bare W(110) versus amorphous Si$_3$N$_4$ with 4.3 NH$_2$ and 4.3 NH per nm², initial uptake of HfCl4 after the inhibitor 1,3-diisopropylimidazol-2-ylidene (100 Pa; a full layer wherever it stays), gas-phase precursor at a pressure of 10 Pa
functional: transition-state theory on r2SCAN+rVV10 (no better than guessing on published processes)
remark: this method missed its lab check on sticking probabilities; first steps on ideal surfaces, not a film's selectivity; one patch of a glass that a learned potential made; the slab has a lower form; this approach missed its lab check on selectivity; uptake on Si3N4 may be too high; uptake on W(110) may be too high
log10 of the uptake selectivity for W(110) over Si$_3$N$_4$ (ratio of rates) at 150 °C: 0.0
log10 of the uptake selectivity for W(110) over Si$_3$N$_4$ (ratio of rates) at 250 °C: 0.0
log10 of the uptake selectivity for W(110) over Si$_3$N$_4$ (ratio of rates) at 350 °C: 0.0